First-principles data

At the r²SCAN+rVV10 level, tetragonal Hf$_{2}$Ni$_{2}$AlAs (I-42d, #122) (+2% uniaxial strain along [001], other dimensions held) (remark: doubtful) shows a m$_{e}$* of 0.53 m_0. At the LDA level, tetragonal Al$_{2}$Zr$_{2}$TeSe (P4mm, #99) shows an enthalpy of formation of -0.4 eV/atom.